Simulation summary

gas-phase reaction Cu(Me-amd) → Cu + Me-amd, Me-amd: N,N'-dimethylacetamidinate
functional: r2SCAN-D4//PBE0-D3(BJ)
remark: not checked against measurements
reaction enthalpy at 298 K: 248.1 kJ/mol